First-principles data

[LAK on r2SCAN geometries] non-crystalline In–Ga–Zn oxide with [In]:[Ga]:[Zn] = 3:2:1, O atom (bonded to 3 In; 2.87 Å from the defect) at an O vacancy (charge 0; the missing O was bonded to 3 In and 1 Ga; nearest metals Ga at 1.4 Å, In at 1.8 Å, In at 2.3 Å, In at 2.9 Å and Ga at 3.7 Å) (remark: such values missed their lab check; a learned potential made the glass; the structure isn't a minimum in HSE06): ¹⁷O QCC (C_Q) = 5.36 MHz
[r2SCAN] amorphous In-Ga-Zn oxide (In:Ga:Zn = 1:3:2), O atom (bonded to 1 Ga and 3 Zn at 1.82 to 2.02 Å), defect-free, quenched sample 2 (remark: such values missed their lab check; a learned potential made the glass): ¹⁷O QCC (C_Q) = -2.84 MHz, quadrupolar asymmetry parameter ηQ = 0.30
[r2SCAN] non-crystalline In–Ga–Zn oxide with [In]:[Ga]:[Zn] = 2:1:1, O atom (bonded to 1 In, 1 Ga and 2 Zn; 3.24 Å from the defect) at an O vacancy (charge +2; the missing O was bonded to 1 In and 2 Ga; nearest metals In at 2.0 Å, Ga at 2.6 Å, Ga at 2.7 Å, Zn at 3.1 Å and Zn at 3.3 Å) (remark: such values missed their lab check; a learned potential made the glass): ¹⁷O QCC (C_Q) = 2.62 MHz, quadrupolar asymmetry parameter ηQ = 0.38
[HSE06 on r2SCAN geometries] melt-quenched amorphous InGaZnO4 (quench rate 3 K/ps), O atom (bonded to 3 In and 1 Ga; 3.06 Å from the defect) at an O vacancy (charge +2; the missing O was bonded to 2 In and 1 Zn; nearest metals In at 2.2 Å, Zn at 2.5 Å, Ga at 2.9 Å, In at 3.4 Å and Zn at 3.5 Å) (remark: such values missed their lab check; a learned potential made the glass): ¹⁷O QCC (C_Q) = 2.11 MHz
[LAK on r2SCAN geometries] a-InGaO (In:Ga = 1:1), O atom (bonded to 1 In and 2 Ga; 3.02 Å from the defect) at an O vacancy (charge 0; the missing O was bonded to 2 In and 1 Ga; nearest metals Ga at 1.7 Å, In at 1.9 Å, In at 2.0 Å, Ga at 3.7 Å and In at 3.7 Å) (remark: such values missed their lab check; a learned potential made the glass; the structure isn't a minimum in HSE06): ¹⁷O QCC (C_Q) = 5.46 MHz
[r2SCAN] non-crystalline In–Ga–Zn oxide with [In]:[Ga]:[Zn] = 1:3:6, O atom (bonded to 2 Ga and 2 Zn; 3.07 Å from the defect) at an O vacancy holding one H (charge -1; as H on metal; the missing O was bonded to 1 In, 2 Ga and 1 Zn; nearest metals Ga at 1.7 Å, Ga at 1.7 Å, Zn at 1.9 Å, In at 2.6 Å and Ga at 3.2 Å) (remark: such values missed their lab check; a learned potential made the glass; metals trap two of the electrons, and in HSE06 such forms are almost never as stable as charge +1): ¹⁷O QCC (C_Q) = 2.65 MHz, quadrupolar asymmetry parameter ηQ = 0.81
[LAK on r2SCAN geometries] amorphous In-Ga oxide (In:Ga = 1:5), O atom (bonded to 3 Ga; 3.16 Å from the defect) at an O vacancy (charge 0; the missing O was bonded to 1 In and 3 Ga; nearest metals Ga at 1.3 Å, In at 2.2 Å, Ga at 2.4 Å, Ga at 3.0 Å and In at 3.5 Å) (remark: such values missed their lab check; a learned potential made the glass): ¹⁷O QCC (C_Q) = 6.40 MHz
[LAK on r2SCAN geometries] non-crystalline In–Ga–Zn oxide with [In]:[Ga]:[Zn] = 2:1:2, O atom (bonded to 3 In; 1.67 Å from the defect) at interstitial H (charge -1; as a hydroxyl; nearest metals In at 2.6 Å, Zn at 2.7 Å, In at 2.7 Å, In at 2.7 Å and In at 2.8 Å) (remark: such values missed their lab check; a learned potential made the glass; it may ionize in a larger cell; metals trap two of the electrons, and in HSE06 such forms are almost never as stable as charge +1; includes a lasting rearrangement of the glass): ¹⁷O QCC (C_Q) = 4.04 MHz
[HSE06 on r2SCAN geometries] non-crystalline In–Ga–Zn oxide with [In]:[Ga]:[Zn] = 1:1:4, O atom (bonded to 1 Ga and 3 Zn; 3.42 Å from the defect) at interstitial H (charge +1; as a hydroxyl; nearest metals Zn at 2.3 Å, Zn at 2.5 Å, Zn at 2.5 Å, In at 2.6 Å and Ga at 2.7 Å) (remark: such values missed their lab check; a learned potential made the glass): ¹⁷O QCC (C_Q) = 1.97 MHz
[LAK on r2SCAN geometries] a-InZnO (In:Zn = 2:1), O atom (bonded to 4 In; 3.94 Å from the defect) at an O vacancy holding one H (charge +1; as H on metal; the missing O was bonded to 2 In and 2 Zn; nearest metals In at 2.1 Å, Zn at 2.2 Å, Zn at 2.6 Å, In at 2.6 Å and Zn at 3.3 Å) (remark: such values missed their lab check; a learned potential made the glass): ¹⁷O QCC (C_Q) = 3.11 MHz
[LAK on r2SCAN geometries] non-crystalline In–Ga–Zn oxide with [In]:[Ga]:[Zn] = 4:2:3, O atom (neighbours Zn at 2.00 Å (which has 5 O), In at 2.11 Å (5 O), In at 2.12 Å (5 O), Ga at 2.15 Å (4 O); 2.66 Å from the defect) at an O vacancy holding one H (charge +1; as H on metal; the missing O was bonded to 2 In and 1 Ga; nearest metals Ga at 1.7 Å, In at 2.2 Å, In at 2.3 Å, Zn at 2.7 Å and Zn at 3.5 Å) (remark: such values missed their lab check; a learned potential made the glass): ¹⁷O QCC (C_Q) = -2.68 MHz, quadrupolar asymmetry parameter ηQ = 0.74
[HSE06 on r2SCAN geometries] non-crystalline In–Ga–Zn oxide with [In]:[Ga]:[Zn] = 3:1:2, O atom (neighbours Zn at 1.90 Å (which has 4 O), In at 2.11 Å (4 O), In at 2.17 Å (6 O), In at 2.29 Å (5 O); 2.57 Å from the defect) at an O vacancy holding two H (charge 0; as two H on metals; the missing O was bonded to 2 In and 1 Ga; nearest metals Ga at 1.8 Å, In at 2.1 Å, In at 2.4 Å, Ga at 3.4 Å and Zn at 3.5 Å) (remark: such values missed their lab check; a learned potential made the glass): ¹⁷O QCC (C_Q) = 1.69 MHz, quadrupolar asymmetry parameter ηQ = 0.54
[LAK on r2SCAN geometries] non-crystalline In–Ga–Zn oxide with [In]:[Ga]:[Zn] = 3:1:1, O atom (bonded to 2 In and 1 Ga at 1.82 to 2.13 Å), defect-free, quenched sample 3 (remark: such values missed their lab check; a learned potential made the glass): ¹⁷O QCC (C_Q) = 3.82 MHz
[HSE06 on r2SCAN geometries] non-crystalline In–Ga–Zn oxide with [In]:[Ga]:[Zn] = 5:1:3, O atom (bonded to 2 In and 2 Zn; 2.69 Å from the defect) at an O vacancy holding two H (charge +2; as one H on metal and a hydroxyl; the missing O was bonded to 2 In and 1 Zn; nearest metals In at 2.0 Å, In at 2.1 Å, Zn at 2.3 Å, In at 3.2 Å and Zn at 3.3 Å) (remark: such values missed their lab check; a learned potential made the glass): ¹⁷O QCC (C_Q) = 3.59 MHz
[LAK on r2SCAN geometries] non-crystalline In–Ga–Zn oxide with [In]:[Ga]:[Zn] = 2:1:3, O atom (bonded to 2 In, 1 Ga and 1 Zn; 3.47 Å from the defect) at an O vacancy holding two H (charge +2; as one H on metal and a hydroxyl; the missing O was bonded to 1 In and 3 Zn; nearest metals Zn at 1.7 Å, Zn at 2.2 Å, Zn at 2.2 Å, In at 2.5 Å and Zn at 3.0 Å) (remark: such values missed their lab check; a learned potential made the glass): ¹⁷O QCC (C_Q) = -2.60 MHz
[LAK on r2SCAN geometries] a-GaZnO (Ga:Zn = 2:1), O atom (bonded to 1 Ga and 2 Zn; 3.02 Å from the defect) at interstitial H (charge +1; as a hydroxyl; nearest metals Zn at 2.3 Å, Ga at 2.4 Å, Zn at 2.6 Å, Zn at 2.8 Å and Ga at 3.1 Å) (remark: such values missed their lab check; a learned potential made the glass; the sign means little, as η is near 1): ¹⁷O QCC (C_Q) = -3.67 MHz